DFT results

| compound | system | functional | remark | result |
|---|---|---|---|---|
| reaction Ru(cymene)(tmm)* → Ru(tmm)* + cymene* on Ru(0001) precovered with 10.1 H per nm² | 1.59 nm² cell, cymene: p-cymene, tmm: trimethylenemethane | harmonic transition-state theory on rev-vdW-DF2 | this method missed its lab check on clean surfaces' barriers; the search may have missed a lower arrangement of the layer; any barrier to entering the layer is left out; DFT didn't follow the whole path; may be too fast, as any rise to the separated fragments isn't counted | log10 of the reactive sticking probability at 300 °C, assuming no blocking by the layer -2.0 |
| bond-breaking step RhCl(PF₃)₂* → Rh(PF₃)₂* + Cl* on zinc-precovered rhodium (111), 15.9 Zn nm⁻² | 1.57 nm² cell | harmonic transition-state theory on optB88-vdW//rev-vdW-DF2 | the same calculation in rev-vdW-DF2 missed its lab check on clean surfaces' barriers; may be too fast, as any rise to the separated fragments isn't counted | log10 of the reactive sticking probability at 300 °C 0.0 |
| surface reaction *HCl → *Cl + *H on the Mo(321) surface already carrying 7.2 chlorine atoms per nm² | cell cross-section 1.11 nm^2 | harmonic transition-state theory on r2SCAN+rVV10//rev-vdW-DF2 | the same calculation in rev-vdW-DF2 missed its lab check on clean surfaces' barriers; the saddle has no imaginary mode on a rigid slab; any barrier to entering the layer is left out; the saddle is mainly another motion than the bond's breaking | log10 of the reactive sticking probability at 300 °C, assuming no blocking by the layer -0.1 |
| the reaction Ir(EtCp)(chd)* → Ir(EtCp)* + chd* on Ir(111) precovered with 5.6 CO per nm² | 1.61 nm² cell, chd: 1,3-cyclohexadiene | harmonic transition-state theory on rev-vdW-DF2 | this method missed its lab check on clean surfaces' barriers; the barrier may be too high, as the path starts above the reactants' lowest state; any barrier to entering the layer is left out; DFT didn't follow the whole path; may be too fast, as any rise to the separated fragments isn't counted | log10 of the reactive sticking probability at 300 °C, assuming no blocking by the layer -6.7 |